Simulation summary

With DFT-r2SCAN, we obtain for Fe3 Mn1 Rh12 [P4/mmm, #123] a nearest neighbours (Fe–Rh) of 2.66 Å, a nearest neighbours (Rh–Rh) of 2.66 Å and a nearest neighbours (Mn–Rh) of 2.68 Å.

Calculations on Be1 I4 In1 K1 [P2_1/m, #11] with r2SCAN+rVV10 yield a nearest neighbours (Be–I) of 2.40 Å, a nearest neighbours (K–I) of 3.42 Å and a nearest neighbours (In–I) of 3.47 Å.

With DFT-r2SCAN, we obtain for YAg2BiSe4 [P2/m] a nearest neighbours (Ag–Se) of 2.86 Å, a nearest neighbours (Y–Se) of 2.89 Å and a nearest neighbours (Bi–Se) of 2.94 Å.

Calculations on C4 Ta1 V5 [C2/m, #12] with DFT-r2SCAN yield a nearest neighbours (V–C) of 2.00 Å and a nearest neighbours (Ta–C) of 2.15 Å.

Calculations on LiCrO2 [Fd-3m] with r2SCAN+U yield a nearest neighbours (Cr–O) of 2.00 Å and a nearest neighbours (Li–O) of 2.12 Å.

With DFT-r2SCAN, we obtain for Na4 O6 [Cc, #9] a nearest neighbours (O–O) of 1.39 Å and a nearest neighbours (Na–O) of 2.35 Å.

Calculations on Ag2 Ga1 Sc1 [F-43m, #216] with DFT-r2SCAN yield a nearest neighbours (Ag–Ag) of 2.84 Å, a nearest neighbours (Sc–Ag) of 2.84 Å and a nearest neighbours (Sc–Ga) of 2.84 Å.

With r2SCAN+rVV10, we obtain for K2 Pd3 S6 Th1 [Fmmm, #69] a nearest neighbours (Pd–S) of 2.35 Å, a nearest neighbours (Th–S) of 2.80 Å and a nearest neighbours (K–S) of 3.19 Å.

Calculations on UNi4Al [F-43m] with DFT-r2SCAN yield a nearest neighbours (Ni–Ni) of 2.39 Å, a nearest neighbours (Ni–Al) of 2.84 Å and a nearest neighbours (U–Ni) of 2.84 Å.

Calculations on In4 Na2 Pd1 Pt1 [Amm2, #38] with DFT-r2SCAN yield a nearest neighbours (Pd–In) of 2.77 Å, a nearest neighbours (Pt–In) of 2.77 Å, a nearest neighbours (Na–Pd) of 2.93 Å and a nearest neighbours (Na–Pt) of 2.94 Å.

With DFT-r2SCAN, we obtain for N1 S5 Zr4 [C2/m, #12] a nearest neighbours (Zr–N) of 2.30 Å and a nearest neighbours (Zr–S) of 2.51 Å.

Calculations on Mo1 O6 Te1 [R-3, #148] with DFT-r2SCAN yield a nearest neighbours (Mo–O) of 1.90 Å and a nearest neighbours (Te–O) of 1.91 Å.

With DFT-r2SCAN, we obtain for La2Ag4InAl3 [P-4m2] a nearest neighbours (Ag–Al) of 2.56 Å, a nearest neighbours (Ag–In) of 2.74 Å and a nearest neighbours (La–Ag) of 3.40 Å.

With DFT-r2SCAN, we obtain for Au1 Mg1 Sr6 [Amm2, #38] a nearest neighbours (Mg–Au) of 2.75 Å, a nearest neighbours (Sr–Au) of 3.26 Å, a nearest neighbours (Sr–Mg) of 3.49 Å and a nearest neighbours (Sr–Sr) of 4.01 Å.

Calculations on Ti2S3 (dititanium trisulfide) [P-31c, #163] with DFT-r2SCAN yield a nearest neighbours (Ti–S) of 2.45 Å.

Calculations on C2 Fr1 O6 Y1 [C2/c, #15] with DFT-r2SCAN yield a nearest neighbours (C–O) of 1.27 Å, a nearest neighbours (Y–O) of 2.32 Å and a nearest neighbours (Fr–O) of 3.04 Å.

Calculations on As2 Mn1 Ru1 Sr1 [I-4m2, #119] with DFT-r2SCAN yield a nearest neighbours (Mn–As) of 2.47 Å, a nearest neighbours (Ru–As) of 2.47 Å and a nearest neighbours (Sr–As) of 3.30 Å.

Calculations on Ba7 Bi1 Se5 [Cmcm, #63] with r2SCAN+rVV10 yield a nearest neighbours (Ba–Se) of 3.23 Å and a nearest neighbours (Ba–Bi) of 3.52 Å.

With DFT-r2SCAN, we obtain for Ag2 Cu1 [P4/nmm, #129] a nearest neighbours (Cu–Cu) of 2.46 Å, a nearest neighbours (Cu–Ag) of 2.69 Å and a nearest neighbours (Ag–Ag) of 2.86 Å.

With DFT-r2SCAN, we obtain for PtAg5 [Cm] a nearest neighbours (Ag–Ag) of 2.85 Å and a nearest neighbours (Pt–Ag) of 2.85 Å.

With DFT-r2SCAN, we obtain for Ga1 Ir1 Sc1 [P-62m, #189] a nearest neighbours (Ir–Ga) of 2.57 Å and a nearest neighbours (Sc–Ir) of 2.79 Å.

Calculations on SrCaSmBiO6 [P-1] with DFT-r2SCAN yield a nearest neighbours (Bi–O) of 2.09 Å, a nearest neighbours (Sm–O) of 2.28 Å, a nearest neighbours (Ca–O) of 2.34 Å and a nearest neighbours (Sr–O) of 2.49 Å.

Calculations on MgMoF6 [C2/m] with r2SCAN+U+rVV10 yield a nearest neighbours (Mo–F) of 1.94 Å and a nearest neighbours (Mg–F) of 1.96 Å.

With r2SCAN+rVV10, we obtain for C11H8N2OPbS [P-1, #2] a nearest neighbours (H–C) of 1.08 Å, a nearest neighbours (N–C) of 1.18 Å, a nearest neighbours (C–O) of 1.32 Å, a nearest neighbours (C–C) of 1.37 Å, a nearest neighbours (C–S) of 1.62 Å and a nearest neighbours (Pb–O) of 2.30 Å.

Calculations on Fe1 Ge1 O4 Zn1 [P4_122, #91] with r2SCAN+U yield a nearest neighbours (Ge–O) of 1.88 Å, a nearest neighbours (Fe–O) of 1.98 Å and a nearest neighbours (Zn–O) of 2.07 Å.

With DFT-r2SCAN, we obtain for Ca1 Mg2 Zn6 [P6/mmm, #191] a nearest neighbours (Zn–Zn) of 2.47 Å, a nearest neighbours (Mg–Zn) of 3.00 Å and a nearest neighbours (Ca–Zn) of 3.05 Å.

With DFT-r2SCAN, we obtain for Ti2FePd9 [P4/mmm] a nearest neighbours (Ti–Pd) of 2.70 Å, a nearest neighbours (Pd–Pd) of 2.74 Å and a nearest neighbours (Fe–Pd) of 2.75 Å.

Calculations on Cl4 Hg2 K2 O3 S1 [P2_1/m, #11] with DFT-r2SCAN yield a nearest neighbours (O–S) of 1.46 Å, a nearest neighbours (Hg–Cl) of 2.35 Å, a nearest neighbours (Hg–S) of 2.39 Å and a nearest neighbours (K–O) of 2.57 Å.

With r2SCAN+rVV10, we obtain for C11H10O4 [P-1, #2] a nearest neighbours (H–O) of 1.02 Å, a nearest neighbours (C–H) of 1.08 Å, a nearest neighbours (C–O) of 1.23 Å and a nearest neighbours (C–C) of 1.34 Å.

Calculations on Ca1 Cl6 Cs2 Cu1 [I4/mmm, #139] with r2SCAN+rVV10 yield a nearest neighbours (Cu–Cl) of 2.27 Å, a nearest neighbours (Ca–Cl) of 2.68 Å and a nearest neighbours (Cs–Cl) of 3.62 Å.

With DFT-r2SCAN, we obtain for ordered YPt2In0.5Ga1.5 [P-4m2, #115] a nearest neighbours (Pt–Ga) of 2.43 Å, a nearest neighbours (Pt–In) of 2.70 Å and a nearest neighbours (Y–Pt) of 3.11 Å.

With DFT-r2SCAN, we obtain for Ca1 P1 Rh1 [I4_1md, #109] a nearest neighbours (Rh–P) of 2.27 Å and a nearest neighbours (Ca–Rh) of 3.01 Å.